First-principles data

orthorhombic AlNbO₄ in Pnc2, No. 30, under biaxial strain of -0.75% in the (100) plane / PBEsol (remark: without LO-TO splitting) / highest optical phonon frequency at Γ 877 1/cm